Simulation summary

## BaCuSi(001) surface (space group P213, No. 198), d_slab = 13.1 Å
HSE06 results
remark: doubtful: it includes the strain energy of another functional's geometry
surface energy σ: 0.7 J m-2

## alpha-strontium metasilicate (space group C2/c, No. 15)
HSE06 results
remark: doubtful: it includes the strain energy of another functional's geometry
formation enthalpy: -3.2 eV per atom
expt.: formation enthalpy = -371.2 kcal/mol, or -3.219 eV/atom (single crystal, 298 K)

## Hf2WTiO8 (space group C2, No. 5), V(Hf) (q = 0), 36-atom simulation cell
r²SCAN results
remark: doubtful
maximum local spin moment: 0.470 μ_B

## Cu2SnS3 (space group Imm2)
LDA results
D(E) averaged from about 0.2 eV below to about 0.2 eV above EF: 0.071 states/eV per atom

## LaAlWO6(11-20) surface (space group P312, No. 149), d_slab = 5.1 Å
PBEsol results
surface energy σ: 0.9 J m-2

## LaNiSiN (space group P4/nmm, No. 129), C(N), 1 out of 8
PBEsol results
D(E) averaged from about 0.4 eV below to about 0.4 eV above EF: 0.467 states/eV per atom

## Zr6TeSe5 (space group P-62m, No. 189)
PBEsol results
D(E) averaged from about 0.4 eV below to about 0.4 eV above EF: 0.387 states/eV per atom
GH: 75.90 GPa
Young's modulus (Voigt–Reuss–Hill average): 189.3 GPa
ω_max(Γ) of the simulation cell: 237.3 cm-1
alloy formation enthalpy from the P63/mmc parent compounds ZrTe and ZrSe: 22.98 meV atom⁻¹
VRH Poisson's ratio: 0.247

## cesium iodate(110) surface (space group Pmn21, No. 31), d_slab = 15.0 Å
LDA results
E_vac − E_CBM: 2.6 eV

## Ir3Pt(11-20) surface (space group R-3m, No. 166), d_slab = 5.5 Å
HSE06 results
vacuum work function: 5.3 eV

## Hf4CoP(101) surface (space group P4/mcc, No. 124), d_slab = 8.1 Å
r²SCAN results
calculated electronic band gap: 0.0 eV

## Pd8Au(100) surface (space group I4/mmm, No. 139), d_slab = 8.3 Å
WC results
vacuum work function: 4.7 eV

## HfCuSn (space group P31m, No. 157)
PBEsol results
D(E) averaged from about 0.4 eV below to about 0.4 eV above EF: 0.451 states/eV per atom